DFT results

r2SCAN meta-GGA gives CaTi2Te5 (P4/mmm) a theoretical density of 5.51 g/cm³, a signed distance to the hull of all other phases (positive above) of 336 meV atom⁻¹, an E_coh per atom of 3.61 eV atom⁻¹ and an electronic density of states at the Fermi level N(EF) of 0.36 per eV per atom. r2SCAN meta-GGA predicts that Ag2AlSn3Ge3 (Pmma) has a theoretical density of 6.08 g/cm³, a signed distance to the hull of all other phases (positive above) of 56 meV atom⁻¹, an E_coh per atom of 3.38 eV atom⁻¹ and an electronic density of states at the Fermi level N(EF) of 0.10 per eV per atom. r2SCAN+U predicts that BaMnF6 (R-3m) has a theoretical density of 4.61 g/cm³ and a signed distance to the hull of all other phases (positive above) of -200 meV atom⁻¹. As measured, it has a density of 4.58 g/cm³ (BaGeF6 type, X-ray density). r2SCAN meta-GGA predicts that Lu2MoO5 (C2/m, monoclinic) has a theoretical density of 8.70 g/cm³, a signed distance to the hull of all other phases (positive above) of 50 meV atom⁻¹, an E_coh per atom of 6.74 eV atom⁻¹ and an electronic density of states at the Fermi level N(EF) of 0.19 per eV per atom. r2SCAN meta-GGA predicts that V4O5 (I4/m, tetragonal) has a theoretical density of 5.26 g/cm³, a signed distance to the hull of all other phases (positive above) of 1 meV atom⁻¹ and an E_coh per atom of 6.15 eV atom⁻¹. r2SCAN meta-GGA gives Th2SnO2 (I4/mmm, tetragonal) a theoretical density of 9.82 g/cm³, an E_coh per atom of 6.93 eV atom⁻¹ and an electronic density of states at the Fermi level N(EF) of 0.131 per eV per atom. r2SCAN meta-GGA gives TaGe9 (Cmcm) a theoretical density of 6.39 g/cm³, a signed distance to the hull of all other phases (positive above) of 73 meV atom⁻¹, an E_coh per atom of 4.28 eV atom⁻¹ and an electronic density of states at the Fermi level N(EF) of 0.12 per eV per atom. r2SCAN+U gives Mo3O5 (P-1) a theoretical density of 6.42 g/cm³ and a signed distance to the hull of all other phases (positive above) of 64 meV atom⁻¹.